Simulation summary

crystal; case; functional; remark; activation energy from the adsorbed state [eV]; relative energy of the transition state, with the separated reactants as zero [eV]; barrier for the reverse step, starting from the adsorbed products [eV]
fluorinated α-Al2O3(0001), with 15.3 F per nm²; ligand transfer F* + TiCl4 → Cl* + TiFCl3, which hands Cl to a top Al atom (originally bonded to 3 O and 3 F), 1.37 nm² cell; HSE06-D3(BJ)//r²SCAN+rVV10; "r2SCAN+rVV10 missed its lab check on barriers; a surface atom is also pulled from its site"; 2.55; 2.06; 0.70